Crystal; Space group; System; Functional; Remark; Result
amorphous In-Ga-Zn-O (In:Ga:Zn = 5:1:6); -; "In atom (bonded to 5 O; 2.64 Å from the defect) at interstitial H (charge +1; as a hydroxyl; nearest metals In at 2.6 Å, In at 2.6 Å, Zn at 2.7 Å, Zn at 2.7 Å and In at 3.0 Å)"; r2SCAN; "such values missed their lab check, which had only other elements; a learned potential made the glass"; "¹¹⁵In nuclear quadrupole coupling constant (C_Q) -102 MHz; EFG asymmetry parameter η 0.32"
Ir_i in amorphous Hf₂Si₂O₅N₂; -; q = -1 e, Fermi level in mid-gap, arithmetic mean over the global-minimum sites of the cells; HSE06 on r2SCAN geometries; "not checked against measurements; a learned potential made the glass"; formation energy with μ_Ir set to the energy of an isolated Ir atom -3.42 eV
Li on W's site in amorphous W39Si23N38; -; mean over sites; PBEsol on r2SCAN geometries; "not checked against measurements; a learned potential made the glass; some hops differ from the host atom's; sites were chosen for an easy hop of the host's atom"; "Eb(solute–V_W), neighbouring pair, positive for attraction -0.18 eV; excess activation energy of vacancy-mediated hopping over W's own (hop barrier difference less vacancy binding) -1.18 eV"
bcc Mo Σ5 (001) twist grain boundary containing Y; -; 1 solute atom per 0.99 nm²; RPBE; only its sign in r2SCAN was checked against measurements; effect of solute on work of separation, per solute atom, Rice-Wang (positive = cohesion-enhancing, negative = embrittling), without solute rearrangement to other surface sites -1.83 eV
BaZrO₃ perovskite (1 Ga replacing Zr, 1 H interstitial, 8-f.u. cell); -; lowest in energy of the configurations tested, no applied stress, space group Pm, referred to pseudocubic axes a ≤ b ≤ c; PBEsol on r2SCAN+rVV10 geometries; "not checked against measurements; its symmetry isn't settled"; "⟨Z*aa⟩ of Ga 3.88 e; site-averaged b-axis Born effective charge of gallium 4.02 e; site-averaged BEC of Ga along c 3.51 e; ⟨Z*aa⟩ of O -2.87 e; site-averaged b-axis Born effective charge of oxygen -2.85 e; site-averaged BEC of O along c -2.82 e"
gas-phase reaction Pt(C5Me5)Me3 → Pt(C5Me5)Me2 + Me; -; -; a collision-limit estimate on ωB97M-V//PBE0-D3(BJ); not checked against measurements; "upper limit of log10 k∞ (k∞ in s⁻¹) at 300 °C -0.5; upper limit of log10 k∞ (k∞ in s⁻¹) at 400 °C 2.4"
α-cristobalite SiO2(101) with 4.9 single silanols per nm²; -; "C atom (in a molecule with no bond to the surface; bonded to 3 H and O; one of 3 alike) of intact adsorbed SiMe(OMe)3, coverage 0.61 per nm²"; r2SCAN ΔSCF on r2SCAN+rVV10 geometries; not checked against measurements; "core-level C 1s binding-energy shift (relative to C bonded to 3 H and O in gaseous SiMe(OMe)3) 0.36 eV; initial-state part of the C 1s shift (relative to C bonded to 3 H and O in gaseous SiMe(OMe)3) 1.11 eV; final-state (screening) part of the C 1s shift (relative to C bonded to 3 H and O in gaseous SiMe(OMe)3) -0.75 eV"
O vacancy close to the o-Hf₀.₅Zr₀.₅O₂(100)/a-Al₂O₃ heterointerface; -; z = 1.9 Å into a-Al₂O₃ (z = 0 at interface 2), bonding neighbors: 3 Al; HISS; "one site in one model; a metastable level in HSE06; not converged with the cell's size; a lower structure may be missing; the same calculation in HSE06 missed its lab check"; ε(+2/+1) − E_VBM (orthorhombic Hf₀.₅Zr₀.₅O₂) 5.34 eV
Cd single atom + V_Te(top) + V_Te(bottom), same column, in free-standing 1H-MoTe₂ monolayer; -; -; r2SCAN+rVV10; "not checked against measurements; may not be converged; at its deepest site the atom has taken the place of one Mo, which it pushed off"; through-plane migration barrier across the sheet from the deepest site 0.88 eV
C_O + H near the interface of amorphous Al₂O₃ on amorphous InGaZnO₄; -; 0.1 Å deep in a-InGaZnO₄, measured from interface 2; HSE06; "one site in one model; the passivant doesn't stay bonded at the defect"; spin-only total magnetic moment of the supercell, charge state +7 0.00 μB
TS2 for cleavage of the Ga–As bond of the GaAs model cluster Ga(OH)₂(H₂O)-AsH₂ by HF in water; -; "4 further explicit waters, etchant at 1 mol/L, a path on which the metal first binds the new group; at this point: H transfer"; ωB97M-V/SMD//B3LYP-D4; -; "Ga–As(leaving group) Wiberg bond index 0.80; intrinsic atomic orbital (IAO) charge on the Ga center 1.19 e; IAO partial charge of the leaving arsenic atom 0.15 e"
interstitial hydrogen near the interfaces of SiO₂ with the two polar faces of Al₀.₂₅Ga₀.₇₅N; -; 1.5 Å into a-SiO₂ from interface 1, where SiO₂ meets the metal-polar (0001) face of Al₀.₂₅Ga₀.₇₅N, +1 charge: 1 O neighbour(s), -1 charge: 1 Ga neighbour(s); HISS; "one site in one model; a metastable level in HSE06; the H stays a proton, with its electrons on the stack's own atoms; the same calculation in HSE06 missed its lab check"; "trap energy ET − EV for the +1/0 transition, with respect to the Al₀.₂₅Ga₀.₇₅N valence band 3.87 eV; trap energy ET − EV for the 0/-1 transition, with respect to the Al₀.₂₅Ga₀.₇₅N valence band 2.06 eV"
parallel bilayer of CdI2-type ZnBr2 on GaSe in AbbA AbC stacking; -; stacking notation starts at the bottom, capitals mark anions, common in-plane lattice imposed on the layers; HSE06-D3(BJ) on r2SCAN+rVV10 geometries; "not checked against measurements; sensitive to the layer spacing, which this method didn't relax"; total energy with respect to AbbA BcA stacking 80.96 meV per unit cell
monoclinic HfO₂(001) slab supported on non-crystalline SiO₂; -; "Si atom (bonded to 1 H at 1.50 Å and 3 O at 1.61 to 1.63 Å; bonded to the added H; 1.1 Å into the amorphous SiO2 from the interface) at interstitial H (charge -1; 0.5 Å into the amorphous SiO2 from the interface) in a stack"; r2SCAN ΔSCF on HSE06 geometries; "atoms' shifts narrowly missed their lab check; one small model of the interface; the frozen core made Si's shifts 12% too large in test molecules"; core-level shift (CLS) of Si 2p from its mean binding energy inside the pristine (defect-free) amorphous SiO₂ -1.02 eV
amorphous indium gallium oxide with an atomic In:Ga ratio of 3:1; -; "In atom (bonded to 5 O; to 6 O without the defect; 2.82 Å from the defect) at interstitial H (charge -1; as a hydroxyl; nearest metals In at 2.4 Å, In at 2.6 Å, In at 2.8 Å, In at 2.8 Å and In at 3.5 Å)"; r2SCAN; "not checked against measurements; a learned potential made the glass; it may ionize in a larger cell; metals trap two of the electrons, and in HSE06 such forms are almost never as stable as charge +1; includes a lasting rearrangement of the glass; without the cell's charged background, about 0.2 eV higher per unit of positive charge; with the core hole its sign may differ"; "initial-state In 1s core-level binding energy shift relative to the In average in the defect-free film -0.13 eV; initial-state chemical shift of the In 1s XPS binding energy from the same atom's defect-free value -0.12 eV"
amorphous In-Ga oxide (In:Ga = 1:5); -; "O atom (bonded to 1 In and 2 Ga; 3.52 Å from the defect) at interstitial H (charge -1; as H on metal; nearest metals Ga at 1.5 Å, Ga at 2.6 Å, Ga at 2.7 Å, In at 2.8 Å and Ga at 3.1 Å)"; r2SCAN; "such values missed their lab check; a learned potential made the glass; usually not the lowest form at this charge; includes a lasting rearrangement of the glass"; "electric quadrupole coupling constant C_Q of the O-17 nucleus 3.76 MHz; EFG asymmetry parameter η 0.53"
H-terminated Si₀.₅Ge₀.₅(100)-(2×1) (one H per dimer atom); -; band of the symmetric C-H stretch of CH3 bonded to C (3 modes per cell) at the reacting site after the step Si-H* + Hf(NEtMe)4 → Si-Hf(NEtMe)3* + HNEtMe, cell area 1.2 nm²; PBEsol; "not checked against measurements; one random arrangement of the alloy; the product may have lower forms"; IR intensity per cell with the field normal to the surface 10 km/mol
sapphire (Al₂O₃); -; Cl-for-O substitution adjacent to a N-for-O substitution, charge +1, spin 1/2, about C1 symmetry, nucleus: O with 4 Al at 1.86 to 2.00 Å, 2.64 Å from the atom with the most spin; HSE06; -; Np↑ − Np↓ in the atom's PAW sphere 0.032 electrons
HCOOH* → HCOO* + H* step on ruthenium(0001) carrying 1.3 preadsorbed 1,3-cyclohexadiene (chd) molecules per nm²; -; 1.59 nm² cell, chd: 1,3-cyclohexadiene; r2SCAN+rVV10//rev-vdW-DF2; "not checked against measurements; the search may have missed a lower arrangement of the layer"; reaction energy with each species adsorbed separately -1.38 eV
bare Ni(111); -; ordered monolayer of the phosphonic acid C11H25O4P (R-PO(OH)2 → RPO3H* + ½ H2, R = 11-hydroxyundecyl), 4.81 molecules per nm², 1 per cell; optB88-vdW on rev-vdW-DF2 geometries; "not checked against measurements; uncertain by about 0.2 μB"; adsorbate-induced shift in the spin moment of the FM slab 0.2 μB per molecule
monoclinic ZrO₂; P2₁/c; F-for-O substitution adjacent to a Si-for-Zr substitution, charge -1, on the O site with 4 Zr at 2.15 to 2.27 Å, atom: F with 3 Zr at 2.19 to 2.29 Å, 3 O at 2.44 to 2.59 Å and 1 Si at 2.71 Å, part of the defect; HSE06 ΔSCF on r2SCAN geometries; such values missed their lab check, which had only other elements; F 1s binding energy minus that of fluorine substituting for oxygen in charge state +1 -0.91 eV
2H-MoSe₂ (space group P63/mmc) with O replacing 2.08% of the Se atoms (6.7×10²⁰ cm⁻³); -; layered crystal in bulk form, neutral dopant superlattice, r2SCAN+rVV10 cell parameters of the undoped host, SOC excluded; HSE06 on r2SCAN+rVV10 geometries; not checked against measurements; "energy of the conduction valley at 0.25 of the way from K to H relative to the band edge in the undoped host 0.171 eV; Δ energy of the conduction valley 0.25 of the way from K to H above the CBM, doped vs. undoped -0.079 eV; depth of the valence valley at K below the valence band edge in the undoped host 0.272 eV; shift on doping of the K hole-valley depth below the valence band maximum 0.061 eV"
OH adsorbed on the bare (111) surface of Si in a (2×2) adatom plus rest-atom reconstruction; -; molecular adsorption, coverage 0.65 nm⁻²; r2SCAN+rVV10; "this method missed its lab check; the gap nearly closes, so it's sensitive to the cell and method"; adsorption energy E_ads (negative = exothermic) -4.46 eV
the fcc Cu(111) / 7 atomic planes of N-terminated rock-salt TaN(111) / fcc Cu(111) junction; -; listed from the bottom up, matched at 13:9:13 surface cells, strained by up to 1.5%, each crystal's close-packed rows turned from the last one's by 14° then 14°, the two leads aligned; LAK + Landauer transport; "the same calculation in r2SCAN missed its lab check on sharp joins of pure metals; an idealized interface; a form of nearly equal energy has another resistance; a layer is distorted or partly rebuilt"; "specific resistance (resistance × area) 30.4 fΩ m²; mean electron reflection probability 97.1 %; conductance per area from the Landauer formula 0.03193 ×10¹⁵ S/m²"
monoclinic HfO₂; -; N-for-O substitution adjacent to a Sn-for-Hf substitution, charge +2, at a 3-fold site of O, C1 symmetry, local vibrational mode: the only one, mainly a stretch of O-N; HSE06 at r2SCAN's lattice; its lab check passed, but had no case like this; vibrational frequency in the harmonic approximation 1051 1/cm
Ge–N bond breaking by HF₂⁻(aq) in the GeF₃-NH₂ cluster model of an oxidized Ge nitride surface; -; 1 M etchant, 3 more waters treated explicitly, associative channel; ωB97M-V/C-PCM//B3LYP-D4; this method missed its lab check; "ΔG_TS4 relative to infinitely separated reactants (Ge-F made, H transferred), 25 °C -40.0 kJ mol⁻¹; ΔG for forming the fourth intermediate, an adduct, from the isolated reactants at 25 °C -103.7 kJ mol⁻¹; ΔG of TS5 (Ge–N cleavage) vs. separated reactants at 25 °C -41.2 kJ mol⁻¹; Gibbs energy ΔG of the post-reactive complex relative to the reactants at infinite separation (25 °C) -126.5 kJ mol⁻¹"
Ta₃N₅ glass; -; reaction Ta-N + HCl → Ta-Cl + H-N of one molecule with one Ta-N bond, for one 1.92 Å Ta–N bond chosen for its low-energy transition state, attacked Ta coordinated by 5 N, leaving N by 3 Ta, Ta–N–Ta angles 104° and 141° to that bond; r2SCAN+rVV10; "this method missed its lab check on reaction energies; a learned potential made the glass; other bonds change too; the search is unsure in glasses with a metal; the molecule falls apart with no barrier; the attacked bond doesn't fully break"; "reaction free energy (25 °C, 1 bar of each gas) 0.70 eV; reaction free energy (400 °C, 1 bar of each gas) 1.31 eV; reaction free energy (900 °C, 1 bar of each gas) 2.10 eV"
thermal ALD of HfSi with HfBr₄ precursor followed by SiH₂I₂ co-reactant on HfSi(210) (Si termination, cell with b < c < a); -; doses: 10 Pa for 2 s then 100 Pa for 10 s, with 5 s purges; a mean-field microkinetic model on r2SCAN+rVV10//rev-vdW-DF2 (worse than guessing on published processes); "this model missed its lab check; some by-products' volatility is assumed; no growth of HfSi; that may be false, as this functional puts deposition too far uphill"; "net growth per cycle of hafnium at a deposition temperature of 100 °C 0.00 atoms/nm²; net growth per cycle of silicon at a deposition temperature of 100 °C 0.00 atoms/nm²; net growth per cycle of hafnium at a deposition temperature of 200 °C 0.00 atoms/nm²; net growth per cycle of silicon at a deposition temperature of 200 °C 0.00 atoms/nm²; net growth per cycle of hafnium at a deposition temperature of 300 °C 0.00 atoms/nm²; net growth per cycle of silicon at a deposition temperature of 300 °C 0.00 atoms/nm²"
CH₄* → CH₃* + H* on Co/Si-terminated CoSi(100) with 6.8 CH₃/nm² preadsorbed; -; surface cell area 1.17 nm²; RPBE//rev-vdW-DF2; -; "TS energy vs. gas-phase reactant 1.59 eV; coverage-induced shift of the transition-state energy from its clean-surface value, both relative to the gas phase 0.64 eV"
tetragonal rutile SnO₂; -; Ga-for-Sn substitution adjacent to an In-for-Sn substitution, charge -1, spin 1/2, about Cs symmetry, nucleus: Sn with 6 O at 2.06 to 2.08 Å, 4.79 Å from the atom with the most spin, mean of 2 alike; r2SCAN on HSE06 geometries; -; atomic spin population (Voronoi partitioning) 0.000 electrons
atomic N adsorbed on β-Si3N4(0001) with 6.0 Si-H and 6.0 NH per nm²; -; coverage 0.67 per nm², reacted: NH (with H from the surface, on Si); r2SCAN+rVV10; "not checked against measurements; other products may be lower"; adsorption energy with surface reaction, referenced to the gas-phase molecule (exothermic negative) -3.95 eV
Ru_5 cluster on the clean GaN(10-10) surface; -; lowest-energy geometry found, no chemical reaction with the support; rev-vdW-DF2; "the same calculation in r2SCAN+rVV10 missed its lab check; the intact adatom is only metastable; a larger cell may hold a lower, longer shape"; "energy per atom to break the cluster up completely into isolated adatoms on the surface 1.79 eV; ΔE for detaching one adatom to infinite separation on the surface 2.53 eV"